crystal; symmetry; functional; elastic constant C44 [GPa]; Poisson's ratio (Hill average); longitudinal speed of sound in a polycrystal [km/s]; transverse speed of sound in a polycrystal [km/s]; elastic Debye temperature [K]
trigonal TiTa₂Nb₆ intermetallic; P3̄1m, trigonal; SevenNet-0 (machine-learned potential); 20.40; 0.476; 4.157; 0.889; 115.2
hexagonal vanadium iron gallium carbide VFeGaC; P6₃mc, hexagonal; MACE-MPA-0 (machine-learned potential); 76.69; 0.312; 5.902; 3.086; 457.3